Computed values

## monoclinic ordered Zr0.8Ti0.2N (space group C2/m)
DFT-PBE results
shortest distance from Ti to its first shell of neighbours: 2.220 Å
longest distance from Ti to its first shell of neighbours: 2.222 Å